DFT results

methylated amorphous SiO2 (a model of SiOCH), with 2.8 Si-CH3 and 1.4 OH per nm², carrying the product of C-H* + RuO4 → C-(RuO4·H)*, H2 adsorbed, supercell area 1.45 nm², p_gas = 10 Pa by transition-state theory on ωB97M-V//r²SCAN+rVV10 (remark: not checked against measurements; one patch of a glass that a learned potential made; the slab may have a lower form) -> log10 of the equilibrium fractional coverage of the molecular (non-dissociated) precursor state at 250 °C, ignoring its reactions -8.1